According to DFT (r2SCAN), Rh3Bi2S2 (R-3m) has a density of states at the Fermi level with spin-orbit coupling of 0.52 per eV per atom.

According to r²SCAN+rVV10, Sr2Au2Sb (C2/m) has a density of states at the Fermi level with spin-orbit coupling of 0.35 per eV per atom.